CaFeO3 (space group Pnma), double counting: following, bands: pbesol, kelvin: 600 by PBEsol+DMFT at 600 K => sensitivity of the electrical resistivity to a factor-of-ten decrease in the assumed scattering rate 5 %, DMFT-calculated S²/ρ in the PM phase at 600 K 0.0 μW/(cm K²), paramagnetic DMFT electronic thermal conductivity at 600 K 2.7 W/mK
Mn₃Fe₂ intermetallic (space group R3̄m) by r2SCAN+DMFT at 600 K with a fixed double counting => sensitivity of the electrical resistivity to a factor-of-ten decrease in the assumed scattering rate 4 %, DMFT-calculated S²/ρ in the PM phase at 600 K 0.0 μW/(cm K²), paramagnetic DMFT electronic thermal conductivity at 600 K 12.4 W/mK
CaMnGe (space group P4/nmm) by r2SCAN+DMFT at 600 K with a fixed double counting => sensitivity of the electrical resistivity to a factor-of-ten decrease in the assumed scattering rate 7 %, DMFT-calculated S²/ρ in the PM phase at 600 K 0.0 μW/(cm K²), paramagnetic DMFT electronic thermal conductivity at 600 K 2.5 W/mK
tetragonal dimanganese boride (space group I4/mcm) by r2SCAN+DMFT at 600 K with a fixed double counting => sensitivity of the electrical resistivity to a factor-of-ten decrease in the assumed scattering rate 65 %